compound; space group; case; functional; remark; isotropic ¹³C hyperfine coupling a [MHz]; axial ¹³C hyperfine coupling b (A∥ = a + 2b) [MHz]
4H-silicon carbide; P6_3mc; point defect W(Si), 4H polytype, charge -1, spin 3/2, on the hexagonal site of Si, about C3v symmetry, nucleus: C with 3 Si at 1.84 to 1.85 Å and 1 W at 2.09 Å, 2.09 Å from the atom with the most spin; r2SCAN on HSE06 geometries; in a test radical the isotropic part was over 25% off the all-electron value; -4.46; 0.57